Simulation summary

We ran PBEsol ΔSCF on r2SCAN+rVV10 geometries on a surface Co atom (bonded to H and 9 Co; level with the adsorbate-free surface's top heavy atom; one of 3 alike) beside reacted HBr (split into Br (on Co) and H (on Co)) on pristine Co(0001) (surface coverage 1.19 nm⁻²) (remark: its calibration, in a metal, may not carry over; other products may be lower; about the mean of a spin-split line) and found that its Co 2p3/2 binding energy (referenced to the Fermi level, calibrated to one measured line) is 778.19 eV.
When a surface Co atom (bonded to 7 Si, and to Al of the adsorbate; 0.6 Å below the adsorbate-free surface's top heavy atom) beside reacted AlMe2Cl (split into CH3AlCl (on Co and Si) and CH3 (on Si)) on CoSi2(111) without adsorbates, its outer trilayer consisting of one Co plane between two Si planes (surface coverage 0.91 nm⁻²) is calculated with RPBE ΔSCF on r2SCAN+rVV10 geometries (remark: its lab check passed, but had no case like this; its calibration, in a metal, may not carry over; other products may be lower), the Co 2p3/2 binding energy (referenced to the Fermi level, calibrated to one measured line) is 778.57 eV.